First-principles data

formula  space group  theory  ΔH_f [eV per atom]
KSrCl3  R3c  r²SCAN+rVV10  -2.63
CaMnF6  R-3  r2SCAN  -3.29
Be1 Ca2 Ni3  R-3m, #166  r2SCAN  -0.08
lithium beryllium phosphate  Pc, #7  r2SCAN  -2.69